| crystal | space group | method | formation energy [eV/atom] |
|---|---|---|---|
| BaBr8In2U | P2/m | r2SCAN+U | -1.52 |
| CsMo2O11P2 | P2_1/c | r2SCAN+U | -2.29 |
| Ag3Ba2Pd | Fmmm | r²SCAN | -0.36 |
| Br3Cs6FH2 | C2/m | r2SCAN+rVV10 | -1.57 |
| CaMnP2Ru | I-4m2 | r²SCAN | -0.91 |
| MoRh2Pt6 | P42/mnm | r²SCAN | -0.22 |
| Ag14GeMg | Amm2 | r²SCAN | 0.00 |
| La3OSn | P-1 | r2SCAN+rVV10 | -1.62 |
| SrRh2InSi | P4/nmm | r²SCAN | -0.80 |
| AcO6ReSr2 | P-1 | r²SCAN | -2.74 |
| RuV3 | Cmcm | r²SCAN | -0.34 |
| Ni2ScAsO6 | R3 | r2SCAN+U | -2.00 |
| F5HfRb | Cmce | r²SCAN | -3.86 |
| ZrZnSi | P-6m2 | r²SCAN | -0.59 |
| Al2Co | Fd-3m | r²SCAN | -0.39 |
| AmCu3Te3 | R-3 | r²SCAN | -0.54 |
| Pd4Cu2Ga | P1 | r²SCAN | -0.30 |
| Ca3IrZn3 | C2/m | r²SCAN | -0.35 |
| InSn4Te5 | Immm | r2SCAN+rVV10 | -0.30 |
| C5H5N5O | P21/c | r2SCAN+rVV10 | -0.18 |
| Ni2Sc3Zn3 | P-62m | r²SCAN | -0.42 |
| Al6HfSc5 | Immm | r²SCAN | -0.43 |
| P2Pd8Te | C2/m | r²SCAN | -0.41 |
| Ag3S4Sb | I-42m | r²SCAN | -0.18 |
| BBr6Sc4 | Pbam | r2SCAN+rVV10 | -1.66 |
| BrNpO | P4/nmm | r2SCAN+rVV10 | -2.93 |
| C28H10F10 | P-1 | r2SCAN+rVV10 | -0.28 |
| RbNa2CuS2 | I4/mmm | r2SCAN+rVV10 | -1.03 |
| Ta2Au | P42/mnm | r²SCAN | -0.08 |
| CeHTe | P-6m2 | r²SCAN | -1.39 |
| Ba2Bi4In3 | Cmce | r2SCAN+rVV10 | -0.56 |
| F8PdZn2 | C2/m | r²SCAN | -2.03 |